Task: estimate the r2SCAN molecular dynamics result for the recoil ejection of O from the surface of initially bare TiN(100), then modified (N replaced by O: 11.2 per nm²) (kick along the outward normal to the O atom, which has 4 O-Ti bonds to the surface and is outermost, 0.71 nm² cell at 0 K) (remark: not checked against measurements).
Answer: estimated outward kinetic energy of the ejected O atom after a recoil of 12.63 eV 3.73 eV

Q: What does r2SCAN molecular dynamics give for the recoil ejection of O from the surface of (111)-oriented copper with 1.5 × 10¹⁴ oxygen atoms/cm² added to its bare surface (kick along the outward normal to the O atom, which has 3 O-Cu bonds to the surface and is outermost, 0.66 nm² cell at 0 K) (remark: not checked against measurements; may be off, as the trajectory didn't conserve energy well)?
A: The estimated outward kinetic energy of the ejected O atom after a recoil of 5.02 eV is 0.10 eV.